First-principles data

- bare Co(0001) surface, surface Co atom (bonded to 9 Co, and to C and Pt of the adsorbate; 0.2 Å above the adsorbate-free surface's top heavy atom; one of 2 alike) beside reacted Pt(MeCp)Me3 (split into C7H10Pt (on Co) and 2 × CH3 (on Co)), coverage 1.19 per nm²: RPBE ΔSCF on r²SCAN+rVV10 geometries (remark: its lab check passed, but had no case like this; its calibration, in a metal, may not carry over; other products may be lower; about the mean of a spin-split line) EB(Co 2p3/2) (EF = 0, calibrated to one experimental line) 778.14 eV
- pristine CoSi2(111) terminated by a complete Si–Co–Si triple layer, surface Co atom (bonded to 7 Si, and to Cl and Ti of the adsorbate; 0.4 Å below the adsorbate-free surface's top heavy atom) beside reacted TiCl4 (split into Cl3Ti (on Co and Si) and Cl (on Co and Si)), coverage 0.91 per nm²: PBEsol ΔSCF on r²SCAN+rVV10 geometries (remark: its lab check passed, but had no case like this; its calibration, in a metal, may not carry over; other products may be lower) EB(Co 2p3/2) (EF = 0, calibrated to one experimental line) 778.49 eV